Calculated properties

Compound; Space group; Case; Theory; Ionization energy [eV]
iodotrifluoromethane (CIF₃); Cmce; (001) facet; r2SCAN+rVV10; 6.88
Be1 Cs1 Gd1 Te3; Cmcm; (130) facet; r2SCAN; 4.81